DFT results

DFT (r2SCAN) run on Ni₂Al₃ (P-3m1, no. 164), D5₁₃ lattice, pulled along [2-1-10], other five stress components held at zero (remark: past the first instability in r2SCAN) finished: ε_trans (⊥ load, ⊥ [01-10]) at ε_axial = +17.5% = -2.0 %, ε_trans (⊥ load, ⊥ [01-10]) at ε_axial = +20% = -2.2 %, ε_trans (⊥ load, ⊥ [01-10]) at ε_axial = +22.5% = -2.4 %, ε_trans (⊥ load, ⊥ [01-10]) at ε_axial = +25% = -2.6 %, ε_trans (⊥ load, ⊥ [01-10]) at ε_axial = +27.5% = -2.9 %
DFT (r2SCAN) run on Mo (Im-3m, no. 229), ordered alloy with Hf substituting for 1 of 16 Mo atoms, uncharged Mo₁₅Hf ordered cell, symmetry Pm-3m, pulled along [100] under uniaxial stress finished: ε_trans (⊥ load, ⊥ [010]) at ε_axial = +1% = -0.3 %, ε_trans (⊥ load, ⊥ [010]) at ε_axial = +2.5% = -0.6 %, ε_trans (⊥ load, ⊥ [010]) at ε_axial = +5% = -1.3 %, ε_trans (⊥ load, ⊥ [010]) at ε_axial = +7.5% = -1.8 %, ε_trans (⊥ load, ⊥ [010]) at ε_axial = +10% = -2.5 %, ε_trans (⊥ load, ⊥ [010]) at ε_axial = +12.5% = -3.2 %
DFT (r2SCAN) run on Al3Sc (Pm-3m), L12 structure, in compression along [110], other stresses relaxed (remark: past the first instability in r2SCAN) finished: transverse strain perpendicular to the loading direction and to [001] at 18% compressive strain = 2.6 %, transverse strain perpendicular to the loading direction and to [001] at 20% compressive strain = 2.6 %, transverse strain perpendicular to the loading direction and to [001] at 22% compressive strain = 3.1 %, transverse strain perpendicular to the loading direction and to [001] at 24% compressive strain = 3.5 %, transverse strain perpendicular to the loading direction and to [001] at 26% compressive strain = 3.4 %, transverse strain perpendicular to the loading direction and to [001] at 28% compressive strain = 3.2 %
DFT (r2SCAN) run on W (Im-3m, no. 229), ordered alloy with Li substituting for 1 of 16 W atoms, uncharged W₁₅Li ordered cell, symmetry Pm-3m, pulled along [100] under uniaxial stress finished: ε_trans (⊥ load, ⊥ [010]) at ε_axial = +1% = -0.3 %, ε_trans (⊥ load, ⊥ [010]) at ε_axial = +2.5% = -0.7 %, ε_trans (⊥ load, ⊥ [010]) at ε_axial = +5% = -1.4 %, ε_trans (⊥ load, ⊥ [010]) at ε_axial = +7.5% = -2.1 %, ε_trans (⊥ load, ⊥ [010]) at ε_axial = +10% = -2.8 %, ε_trans (⊥ load, ⊥ [010]) at ε_axial = +12.5% = -3.7 %